DFT results

[ωB97M(2) with measured sublimation enthalpies] reaction Ru(CH2CHCHCH2)(PhEt)(g) + 16 CH3CH2OH(g) → Ru(s) + 16 CH3CHO(g) + 12 CH4(g), PhEt: ethylbenzene (remark: the same calculation in ωB97M-V missed its lab check): ΔH_rxn(298 K) = 0.42 eV
[r2SCAN+rVV10] a free-standing (112) film of 3 cation layers cut from tetragonal (P42/nmc) HfO2, indexed on a 3.6 × 3.6 × 5.2 Å cell, bare, held to its symmetry (remark: this method missed its lab check; keeps its phase only while its symmetry is held): interlayer relaxation between cation layers 1 and 2 relative to the bulk (numbered from the surface, averaged over both faces) = -6.2 %